First-principles data

r2SCAN+U run on Ni5SiO8 [P-31m] finished: formation energy = -1.47 eV/atom
r2SCAN+U+rVV10 run on Ra3Cr2WO9 [R-3m] finished: formation energy = -2.71 eV/atom
r²SCAN run on AgPbVO4 [P-1] finished: formation energy = -1.72 eV/atom
r2SCAN+D3 run on orthorhombic I finished: formation energy = 0.00 eV/atom
r²SCAN run on Cs3AgCoO4 [C2/m] finished: formation energy = -1.23 eV/atom
r²SCAN run on FePdF5 [C2/c] finished: formation energy = -2.06 eV/atom
r2SCAN+U run on Mg2Cr3O8 [P6_3mc] finished: formation energy = -2.36 eV/atom
r2SCANh run on CuNiO(SO4) [C2/c] finished: formation energy = -1.30 eV/atom
r²SCAN run on LiCu2VO4 [Pmn21] finished: formation energy = -1.75 eV/atom
r²SCAN run on PaMnSi3 [I4mm] finished: formation energy = -0.39 eV/atom
r2SCAN+rVV10 run on RbB3O5 [P2_12_12_1] finished: formation energy = -2.62 eV/atom
r²SCAN run on η-Mo3Fe3N finished: formation energy = -0.13 eV/atom
GGA-PBE run on HoWN3 [Pnma] finished: formation energy = -0.95 eV/atom
r2SCAN+U run on SrMo2O4 [Cmcm] finished: formation energy = -2.30 eV/atom
r²SCAN run on NaTl3 [P6_3/mmc] finished: formation energy = -0.10 eV/atom
r²SCAN run on Tl2SrTe4 [Cccm] finished: formation energy = -0.67 eV/atom
r²SCAN run on Tl2MnSe4 [I-4] finished: formation energy = -0.44 eV/atom
r²SCAN run on KCuPdS3 [C2/m] finished: formation energy = -0.59 eV/atom
r²SCAN run on Zn2Si2BN5 [P21] finished: formation energy = -0.90 eV/atom
HSEsol run on α-BiB3O6 finished: formation energy = -2.27 eV/atom
r2SCAN+U run on MgV2O4 [Imma] finished: formation energy = -2.63 eV/atom
HSE06 run on defect chalcopyrite CdGa2Se4 finished: formation energy = -0.75 eV/atom
r²SCAN run on CaCO3 [P6322] finished: formation energy = -2.42 eV/atom; vs observed: CaCO3 (limestone (calcite), R-3c): formation enthalpy -1206.9 kJ/mol (298.15 K)
r2SCAN+D4 run on NbSe2 [P-3m1] finished: formation energy = -0.96 eV/atom